DFT results

When the aqueous cleavage of the Si-C bond of Si(OH)3-C6H5 (a cluster model of a low-k film, as made or after a plasma) by F⁻ (microsolvated by 3 extra waters, 1 mol/L etchant, associative route) is calculated with ωB97M-V/SMD//B3LYP-D4 (remark: this method missed its lab check), the largest free energy barrier at 25 °C measured from the reactants or any preceding minimum is 135.9 kJ mol⁻¹, the per-bond log10 TST rate (rate in s⁻¹) for 1 M etchant at T = 25 °C is -11.0 and the log_10 of the per-bond second-order Eyring rate constant (M⁻¹ s⁻¹) at 25 °C in the dilute limit is -11.0.
When the aqueous cleavage of the In-O bond of InF2(H2O)-OIn(OH)2(H2O) (a cluster model of In2O3) by water (3 further explicit waters, in pure water, hydrolysis) is calculated with r2SCAN-D4/SMD//B3LYP-D4 (remark: this method missed its lab check; the metal has fewer neighbors than in many solids, so may react far more easily than its film; the metal may hold too few waters; ωB97M-V's barriers on metals are below measured ones; forms with a further bridge, which can be much lower, were left out), the largest free energy barrier at 25 °C measured from the reactants or any preceding minimum is 40.8 kJ mol⁻¹ and the log10 of the pseudo-first-order Eyring rate constant per bond in s⁻¹ at 25 °C in pure water is 5.6.
We ran ωB97M-V/C-PCM//B3LYP-D4 on the acid-hydrolytic rupture of the Si–N linkage of Si(NH2)2(OH)-NHSiH3 (a molecular model of silicon nitride) by H3O⁺ in aqueous media (with 4 extra explicit solvent waters and 1 molar etchant, a second alternative (associative) to the lowest-lying pathway found) (remark: this method missed its lab check; ωB97M-V's Si-N barriers are far below those from measured etch rates) and found that its largest free energy barrier at 25 °C measured from the reactants or any preceding minimum is 86.7 kJ mol⁻¹.
When the water-induced splitting of the Si–N linkage of Si(NH2)3-NH2 (a molecular model of silicon nitride) in aqueous media (1 M etchant, no further explicit water, associative path) is calculated with LC-ωPBE-D3(BJ)/SMD//B3LYP-D4 (remark: this method missed its lab check; ωB97M-V's Si-N barriers are far below those from measured etch rates), the largest free energy barrier at 25 °C measured from the reactants or any preceding minimum is 99.3 kJ mol⁻¹ and the log10 of the pseudo-first-order Eyring rate constant per bond in s⁻¹ at 25 °C in pure water is -4.6.
We ran PBE0-D3(BJ)/SMD//B3LYP-D4 on Si–Si bond scission by HF2⁻ in water for the silicon model cluster Si(SiH3)F2–SiH3 (microsolvated by 6 extra waters, 1 mol/L etchant, associative route) (remark: this method missed its lab check; rough, as its top isn't a saddle; B3LYP-D4 and ωB97M-V disagree, so the saddle may be misplaced) and found that its largest free energy barrier at 25 °C measured from the reactants or any preceding minimum is 55.1 kJ mol⁻¹ and its per-bond log10 TST rate (rate in s⁻¹) for 1 M etchant at T = 25 °C is 3.1.
When the H3PO4-aided breaking of the Si-Si bond by H2O under aqueous conditions in silicon modeled as the cluster Si(SiH3)3-SiH3 (microsolvated by 3 extra waters, 1 mol/L etchant, associative route) is calculated with LC-ωPBE-D3(BJ)/SMD//B3LYP-D4 (remark: this method missed its lab check), the largest free energy barrier at 25 °C measured from the reactants or any preceding minimum is 182.3 kJ mol⁻¹ and the per-bond log10 TST rate (rate in s⁻¹) for 1 M etchant at T = 25 °C is -19.2.
We ran r2SCAN-D4/SMD//B3LYP-D4 on the aqueous cleavage of the Si-Si bond of SiH(SiH3)2-SiH3 (a cluster model of silicon) by F⁻ (1 further explicit water, etchant at 1 mol/L, associative path) (remark: this method missed its lab check; with so few waters the barrier may be far off) and found that its largest free energy barrier at 25 °C measured from the reactants or any preceding minimum is 79.1 kJ mol⁻¹ and its per-bond log10 TST rate (rate in s⁻¹) for 1 M etchant at T = 25 °C is -1.1.
When the aqueous cleavage of the Si-H bond of SiH(OH)2-H by F⁻ (3 further explicit waters, etchant at 1 mol/L, associative path) is calculated with LC-ωPBE-D3(BJ)/SMD//B3LYP-D4 (remark: this method missed its lab check), the largest free energy barrier at 25 °C measured from the reactants or any preceding minimum is 85.4 kJ mol⁻¹ and the per-bond log10 TST rate (rate in s⁻¹) for 1 M etchant at T = 25 °C is -2.2.
We ran ωB97M-V/C-PCM//B3LYP-D4 on the aqueous cleavage of the Si-O bond of SiH(SiH3)2-OH (a cluster model of silicon) by water (3 further explicit waters, in pure water, an alternative to the lowest path found, associative path) (remark: this method missed its lab check) and found that its largest free energy barrier at 25 °C measured from the reactants or any preceding minimum is 100.3 kJ mol⁻¹.
When HF2⁻-mediated Si–N bond breaking in the SiF3-N(SiH3)2 cluster model of silicon nitride in water (4 added explicit waters, c(etchant) = 1 mol/L, associative path instead of the lowest path located) is calculated with r2SCAN-D4/SMD//B3LYP-D4 (remark: this method missed its lab check; ωB97M-V's Si-N barriers are far below those from measured etch rates), the largest free energy barrier at 25 °C measured from the reactants or any preceding minimum is 35.5 kJ mol⁻¹.
We ran LC-ωPBE-D3(BJ)/SMD//B3LYP-D4 on the cluster-model (Si10, H-capped, (100)-like) edge Si(OH)F-Si bond under oxidation by H2O2 with HF in aqueous solution (microsolvated by 3 additional waters, 1 M etchant with its components preassociated, oxidation via a stepwise route) (remark: this method missed its lab check) and found that its largest free energy barrier at 25 °C measured from the reactants or any preceding minimum is 75.4 kJ mol⁻¹ and its log₁₀(k_TST/s⁻¹) per bond (25 °C, [preassociated etchant] = 1 M) is -0.4.
When F⁻-induced Ge-Ge bond breaking in Ge(OH)F2-GeH3 (a germanium cluster model) in water (3 added explicit waters, c(etchant) = 1 mol/L, associative path instead of the lowest path located) is calculated with PBE0-D3(BJ)/SMD//B3LYP-D4 (remark: this method missed its lab check; the vibrations don't confirm a saddle; ωB97M-V's barriers for Ge and SiGe are far above those from measured etch rates), the largest free energy barrier at 25 °C measured from the reactants or any preceding minimum is 142.5 kJ mol⁻¹.